Simulation summary

compound, space group, case, method, remark, result
GaTaSc, P4/nmm, "Si substitutional on Ga (Si_Ga), 1/8 substitution", MS1, -, "near-Fermi-level density of states (DOS, window half-width ≈ 0.4 eV) 0.642 states/eV per atom"
ZnFe4Ti, F-43m, "Ag substitutional on Zn (Ag_Zn), 1/4 substitution", r2SCAN+rVV10, doubtful, "near-Fermi-level density of states (DOS, window half-width ≈ 0.4 eV) 0.713 states/eV per atom; spin polarisation of the electronic states near the Fermi level -46.02 %; net μ_spin per cell 31.67 Bohr magnetons; maximum local spin moment 2.546 Bohr magnetons"
In9Mg2Sr3, C2/m, "neutral vacancy on the Mg sublattice (V_Mg), supercell of 28 atoms", HSE03, -, "near-Fermi-level density of states (DOS, window half-width ≈ 0.4 eV) 0.345 states/eV per atom"
SnCdSeTe, R3m, "neutral Te-on-Se antisite (Te_Se), supercell of 28 atoms", optB88-vdW, -, "near-Fermi-level density of states (DOS, window half-width ≈ 0.4 eV) 0.168 states/eV per atom"
Fe3MnN4, I-42m, "Cu substitutional on Mn (Cu_Mn), 1/4 substitution", PBEsol, -, "near-Fermi-level density of states (DOS, window half-width ≈ 0.4 eV) 0.667 states/eV per atom"
Zn8Mg3Ca, Cm, "neutral vacancy on the Zn sublattice (V_Zn) (site 3 of 4), supercell of 36 atoms", PBEsol, -, "near-Fermi-level density of states (DOS, window half-width ≈ 0.4 eV) 0.313 states/eV per atom"
In4Ni4Ca3, I-43m, -, r2SCAN, -, "near-Fermi-level density of states (DOS, window half-width ≈ 0.4 eV) 0.577 states/eV per atom"
Ta3TiVC5, R3m, -, HISS, -, "near-Fermi-level density of states (DOS, window half-width ≈ 0.4 eV) 0.264 states/eV per atom"